Simulation summary

Crystal  Space group  Method  Result
Ti3ZnAl  Cmcm  GGA-PBEsol  θD from the mean sound velocity 435.2 K
intermetallic Au5Ga2SnPb  Cm, #8  PET-MAD-S 1.6 (machine-learned potential)  V/N 20.9 A^3/atom